Computed values

| compound | space group | system | theory | remark | result |
|---|---|---|---|---|---|
| Sn3Se4 | C2/m | - | r2SCAN+rVV10 | - | net magnetization 0.00 μB per atom |
| PoO2 | Fm-3m | - | the relaxation of a second structure type (r2SCAN) | - | DFT-calculated bandgap Eg of the rutile-type polymorph 1.14 eV |
| AgCuIn2Sn2S8 | Imm2 | - | HSE06 with spin-orbit coupling | - | Eg,dir − Eg (HSE06+SOC) 0.13 eV; HSE06 energy gap without minus with spin-orbit interaction 0.00 eV |
| Li6CoCl8 | Fm-3m | - | r²SCAN | - | ε at σ_max in tension 20 %; ideal tensile strength along ⟨100⟩ 3.06 GPa |
| Ta5Ge3 | I4/mcm | - | r²SCAN | - | incompressibility 210 GPa |
| NdTh(10-11) surface | R-3m | - | r²SCAN | - | work function φ 3.19 eV |
| V8N(3 1 0) surface | P42/mnm | - | r²SCAN | - | work function φ 4.15 eV |
| V8MoCr2 | C2/m | (111) surface | r²SCAN | - | surface energy σ 2.68 J/m² |
| LaAs5O9 | Cm | - | r2SCAN+rVV10 | - | net magnetization 0.00 μB per atom |
| CaCr2Se4 | P2/m | - | HSE06 | - | theoretical direct band gap 1.67 eV; bandgap calculated with spin–orbit coupling (SOC) 0.92 eV |
| calcite-type VBO3 | - | - | PBEsol+DMFT at 600 K, paramagnetic | - | largest instantaneous local magnetic moment along one axis from DMFT 2.16 Bohr magnetons; maximum persistent local magnetic moment along one axis in the paramagnetic state (DMFT) 1.98 Bohr magnetons; PM-phase electronic gap within DMFT 1.46 eV |
| Sr4H7 | Pm | - | r²SCAN | - | incompressibility 35 GPa |
| Zn2GeS4 | I-42m | - | HSE06 | - | theoretical VBM–CBM gap 3.60 eV |
| HfMn | Fd-3m | - | r²SCAN | the magnetic order is undecided | maximum magnetic moment on an individual atom 3.18 Bohr magnetons; saturation magnetization 0.00 T; magnitude of the spin polarization at the Fermi level 2 % |
| Mn3CoGe4 | R3 | - | r²SCAN | - | mass per unit volume 7.90 g/cm³; energy above the convex hull of competing phases 131 meV per atom; atomisation energy per atom 3.78 eV/atom; D(EF) 0.43 per eV per atom |
| Ba2ZnP2(0 1 0) surface | Ibam | - | r2SCAN+rVV10 | - | ionization potential 2.61 eV |